Simulation summary

ordered In0.5Al0.5P0.5As0.5 (Pm, no. 6), +3% [010] uniaxial strain by PET-OMAD-S+D3(BJ) (machine-learned potential) → mean atomic volume 23.6 Å^3/atom